| compound | space group | theory | remark | energy relative to the composition-weighted average of InGa5Te3Se3 and InAl5Te3Se3 in their Cm forms [meV atom⁻¹] |
|---|---|---|---|---|
| InAl3Ga2Te3Se3 | Cm | DFT-PBEsol | doubtful: it includes the strain energy of another functional's geometry | -1.570 |